Simulation summary

Q: What does DFT (PBEsol) give for ordered Ga1.5Al0.5O3 in Cm, #8 (-1% biaxial strain parallel to (010))?
A: The electron effective mass m* is 0.28 m0.

Q: What does DFT-LDA give for Pb2BiTaO6 in Amm2?
A: The electron effective mass m* is 0.58 m0.

Task: estimate the DFT-LDA result for AlB3N2P2 in P3m1, #156.
Answer: electron effective mass m* 0.42 m0

Task: estimate the DFT (PBEsol) result for tetragonal WO3 in P4/ncc, #130 (-3% strain applied along the [110] axis) (remark: doubtful).
Answer: electron effective mass m* 0.30 m0
In the lab, unstrained WO3 (P21/c) shows an electron mass of 0.9 m_e (298 K, approximate value).

Task: estimate the WC result for ZrSn4S8Se2 in P3m1, #156.
Answer: electron effective mass m* 0.54 m0

Task: estimate the DFT-LDA result for MgO (-1.5% strain applied along the [111] axis).
Answer: electron effective mass m* 0.37 m0

Task: estimate the DFT-LDA result for Tl2TeCl6 in Fm-3m.
Answer: electron effective mass m* 0.42 m0

Task: estimate the DFT (PBE) result for SrAl2HfO6 in Imm2, #44.
Answer: electron effective mass m* 1.12 m0

Task: estimate the rev-vdW-DF2 result for W3MoS2Se6 in P3m1 (-1.2% uniaxial strain along [11-20]) (remark: doubtful).
Answer: electron effective mass m* 0.52 m0

Task: estimate the DFT (PBE) result for MnAl2Te4 in Fmm2, #42 (-2.4% biaxial strain in (001), no Poisson relaxation).
Answer: electron effective mass m* 0.57 m0

Task: estimate the r2SCAN+SOC result for Hg2ZnTe3 in C2, #5 (-0.5% strain applied along the [100] axis).
Answer: electron effective mass m* 0.24 m0

Q: What does DFT (PBEsol) give for Cd4Mg3ZnTe8 in I-4m2 (at 1 GPa)?
A: The electron effective mass m* is 0.11 m0.

Task: estimate the MS2 result for ordered Ga0.75Al0.25P in Cm, #8 (-2% biaxial strain parallel to (010)).
Answer: electron effective mass m* 0.36 m0

Q: What does WC give for Li3SI in R3, #146?
A: The electron effective mass m* is 0.35 m0.

Task: estimate the r2SCAN meta-GGA result for Sc3GaO6 in R3, #146.
Answer: electron effective mass m* 1.89 m0

Q: What does DFT (PBEsol) give for Pd3Nb2Se8 in Pbam, #55 (-2% biaxial strain parallel to (001)) (remark: doubtful)?
A: The electron effective mass m* is 0.58 m0.